DFT results

| Compound | Theory | Remark | Result |
|---|---|---|---|
| S migration pathway in a-SiO2 (structure E) along the 145° Si⁴⁺-O-Si⁴⁺ bridge at site 38 | DFT-HSE06 | - | E_form vs. the atom in crystalline Si 2.65 eV; migration barrier 0.387 eV |
| a Σ7(123) grain boundary in Mo, second form, with C in hole 2 | PET-MAD (a learned potential) | - | segregation energy per defect -1.49 eV; grain-boundary free volume 0.294 Å |
| In-for-Si substitution at plane 5, site 1 (4-fold coordinated by Si) in a-Mo0.33Si0.67-on-Si contact sample 4 | HSE06 + SOC | - | segregation energy relative to the bulk -0.258 eV; ΔΦBn 0.230 eV |
| elementary lithium diffusion step via P–Si⁴⁺–O around site 31 of the amorphous SiO2 network (model E, substitutional P at one O position, 120° and 120° Si–O–Si angles) | PET-MAD (a learned potential) | - | site energy difference (final site minus initial site) 0.228 eV; migration barrier 0.306 eV |
| Σ13(134) CSL boundary in Rh with solute F placed interstitially at site no. 2 | DFT-r2SCAN | - | segregation energy per defect -2.46 eV; GB energy 0.543 J/m2; grain-boundary free volume 0.555 Å; specific GB resistivity γ 0.4365 fΩ m² |
| In-for-Si substitution at plane 3, site 2 (4-fold coordinated by Si) in a-Ti0.50Si0.50-on-Si contact sample 17 | r2SCAN (VASP, relaxed, spin orbit: False) | - | segregation energy relative to the bulk -1.51 eV; ΔΦBn 0.216 eV; dopant-induced volume change 0.708 Å3 |
| O-covered W(110) prepared by dosing 30 L of O2 at 400 K | PET-MAD (a learned potential) | - | chemisorption energy of the last oxygen atoms added -4.42 eV; average adsorption energy E_ads per oxygen adatom -4.78 eV |
| O/Pt(1 ML)/Ir(111) (ε = -2%) | r2SCAN (VASP, four layers) | - | adsorption energy E_ads of O at 1/4 monolayer -0.583 eV; energy of adsorption of additional oxygen from 1/4 up to 1/2 monolayer coverage 0.139 eV; work function change at 1/4 ML 0.33 eV; perpendicular O vibrational frequency at 1/4 ML 488 1/cm |
| B for Si in the film (site 4, with 3 Ti, 1 Ge and 2 Si as neighbours) at a contact of amorphous Ti0.50(Si,Ge)0.50 on Si0.5Ge0.5, wide sample 9 | a tunnelling model on HSE06 + SOC | - | log10 of the specific contact resistance in Ω cm² -9.02 |
| Si diffusion step along Si⁰–Si³⁺–O in SiO2/Si(001) interface model A (entry 1, d(Si–Si) = 2.39 Å, ∠Si–O–Si = 118°) | DFT-HSE06 | - | E_form vs. the atom in crystalline Si 3.57 eV; site energy difference (final site minus initial site) 0.827 eV |
| Sn for Si in plane 5 (site 4, with 4 Si as neighbours) at a contact of amorphous Ti0.33Si0.67 on Si, sample 4 | r2SCAN (VASP, relaxed, force limit: 0.01, spin orbit: False) | - | segregation energy relative to the bulk -0.0601 eV; ΔΦBn -0.0171 eV; dopant-induced volume change 6.54 Å3 |
| O2 on 1/4 ML O/Cu(111) | the mean of r2SCAN and BEEF-vdW | - | O2 dissociation barrier 0.26 eV; dissociative chemisorption energy ΔE_diss of O2 -0.202 eV; Φ before O2 adsorption 5.89 eV |
| P-for-Si substitution at plane 5, site 1 (4-fold coordinated by Si) in a-Co0.50Si0.50-on-Si contact sample 1 | a tunnelling model on r2SCAN (our DFT code, unrelaxed, k points: 4) | - | log10 of the specific contact resistance in Ω cm² -9.47 |
| Se hopping along Si⁰-Si²⁺-O at a Si(001)/SiO2 interface, model B (entry 21: Si-Si 2.35 Å, Si-O-Si 142°) at -1.5% strain | HSE06 (VASP, on a learned potential's structure) | - | site energy difference (final site minus initial site) 2.69 eV; migration barrier 3.59 eV |
| interfacial Pb migration in Si(001)/SiO2 at ε = +5.2% (model A, O–Si⁴⁺–O path around site 8, θ(Si–O–Si) = 134° and 125°) | DFT-HSE06 | - | E_form vs. the atom in crystalline Si 2.64 eV; site energy difference (final site minus initial site) -0.582 eV |
| substitutional selenium impurity at the amorphous-Co0.50Si0.50-on-Si contact (sample 2, atomic plane 1, Si site 1, first shell of 1 Co and 3 Si) | a tunnelling model on r2SCAN (VASP, relaxed) | - | log10 of the specific contact resistance in Ω cm² -9.28 |
| Pb hopping along Si¹⁺-O-Pt(for Si⁴⁺) at a Si(110)/SiO2 interface, model D (across 16: Si-O-Si 140°) | PET-MAD (a learned potential) | - | E_form vs. the atom in crystalline Si -2.12 eV; site energy difference (final site minus initial site) -0.796 eV |
| O-covered Pt(111) prepared by dosing 1000 L of O2 at 300 K | the mean of r2SCAN and BEEF-vdW | a saddle wasn't confirmed | chemisorption energy of the last oxygen atoms added -1.08 eV; average adsorption energy E_ads per oxygen adatom -1.07 eV |
| P-for-Si substitution at plane 3, site 4 (4-fold coordinated by Si) in a-Ti0.50Si0.50-on-Si contact sample 14 | a tunnelling model on HSE06 + SOC | - | log10 of the specific contact resistance in Ω cm² -9.22 |
| Sb substituting for Si on the film side of the a-Ti0.50(Si,Ge)0.50/Si0.5Ge0.5 contact (site 6, coordinated to 4 Ti, 1 Ge and 1 Si, sample 12) | a tunnelling model on HSE06 + SOC | - | log10 of the specific contact resistance in Ω cm² -8.48 |
| As-for-Si substitution at plane 4, site 1 (4-fold coordinated by Si) in a-Ti0.50Si0.50-on-Si contact sample 11 | r2SCAN (VASP, relaxed) | - | segregation energy relative to the bulk -0.0394 eV; ΔΦBn -0.394 eV; dopant-induced volume change 2.38 Å3 |
| C diffusion via Sn(Si⁰ site)→Si³⁺→O in Si(110)/SiO2 interface model G (entry 7, d(Si–Si) = 2.42 Å, ∠Si–O–Si = 128°) at a strain of -6.0% | PET-MAD (a learned potential) | - | E_form vs. the atom in crystalline Si -0.545 eV; site energy difference (final site minus initial site) 3.23 eV |
| B for Si in plane 4 (site 8, with 4 Si as neighbours) at a contact of amorphous Ti0.50Si0.50 on Si, wide sample 7 | a tunnelling model on r2SCAN (VASP, relaxed) | - | log10 of the specific contact resistance in Ω cm² -9.25 |
| Σ13(320) grain boundary in Mo with C in hole 1 and C in hole 3 and O for its tight atom | PET-MAD (a learned potential) | - | segregation energy per defect -1.36 eV; GB energy -0.144 J/m2; grain-boundary free volume 0.695 Å |
| Ru (11-21) GB with interstitial O (site 1, 2× supercell) | PET-MAD (a learned potential) | - | segregation energy per defect -0.358 eV; grain-boundary free volume 0.207 Å |
| O/Tc(1 ML)/W(110) (ε = +3%) | the mean of r2SCAN and BEEF-vdW | - | adsorption energy E_ads of O at 1/4 monolayer -3.71 eV; energy of adsorption of additional oxygen from 1/4 up to 1/2 monolayer coverage -3.39 eV; adsorption energy of oxygen on increasing the coverage from 1/2 to 1 ML -2.86 eV; perpendicular O vibrational frequency at 1/4 ML 445 1/cm; surface–subsurface layer swap energy with adsorbed O 0.10 eV atom⁻¹ |
| Σ27(115) grain boundary in Cu (structure 2) with C at interstitial site 3 | PET-MAD (a learned potential) | - | segregation energy per defect -0.121 eV; GB energy 0.683 J/m2; grain-boundary free volume 0.490 Å |
| a Σ5(310) grain boundary in Co with B in hole 1 and H in hole 2 and H in hole 3 and Si for its tight atom | LDA (SIESTA, relaxed, single-ζ) | - | specific GB resistivity γ 0.8982 fΩ m² |
| As migration along the Si⁰-Si¹⁺-O path at the Si(111)/SiO2 interface (model A, entry 40: Si-Si bond length 2.33 Å, Si-O-Si bond angle 140°) | PET-MAD (a learned potential) | - | site energy difference (final site minus initial site) 0.377 eV; migration barrier 1.23 eV |
| O* on Ta(110) | the mean of r2SCAN and BEEF-vdW | may be unconverged | work function change at 1/4 ML -0.35 eV |
| Si-site Se at the junction of amorphous Ti0.50Si0.50 with Si (wide sample no. 1, plane 2, site no. 1, local environment: 1 Ti, 4 Si) | a tunnelling model on r2SCAN (VASP, relaxed) | - | log10 of the specific contact resistance in Ω cm² -9.34 |
| H hopping along O-Al(for Si⁴⁺)-O in amorphous SiO2, model C (around 60: Si-O-Si 131° and 129°) | PET-MAD (a learned potential) | - | site energy difference (final site minus initial site) -0.0906 eV; migration barrier 1.75 eV |